First-principles data

ZnGaAsS (space group R3m, rhombohedral) (under biaxial strain of +1.6% in the (0001) plane, other dimensions fixed) was studied in r2SCAN+D3(BJ)-ATM, where its strain energy equals 6.163 meV/atom and its average in-plane stress (tensile positive) equals 2.821 GPa.
Within GFN1-xTB (tight binding), InBi4Se7 (space group P-3m1, trigonal) (+1% isotropic strain within the (0001) plane) is found to have a strain energy of 0.840 meV/atom and an average in-plane stress (tensile positive) of 0.662 GPa.
Within GGA-PBEsol, Pb3CdSe4 (space group P4/mmm) (+2% biaxial strain in the (100) plane) is found to have a strain energy of 6.213 meV/atom and an average in-plane stress (tensile positive) of 1.856 GPa.
AgCuS (space group Cmcm) (-1% biaxial strain in the (001) plane) was studied in r²SCAN, where its strain energy equals 1.902 meV/atom and its average in-plane stress (tensile positive) equals -1.606 GPa.